First-principles data

hydroxylated m-HfO₂(1̄11) with terminal and bridging OH coverages of 2.3 and 2.3 nm⁻², O atom (bonded to H and Si, and to Hf of the surface; donating an H bond to O) of intact adsorbed SiMe3(OH), surface concentration Γ = 0.76 nm⁻²; HSE06 ΔSCF on r2SCAN+rVV10 geometries (remark: its lab check passed, but had no case like this); O 1s binding energy (referenced to the vacuum level of the adsorbate-free surface, calibrated to one measured line): 537.12 eV; O 1s chemical shift referenced to the substrate's own O 1s line: 1.92 eV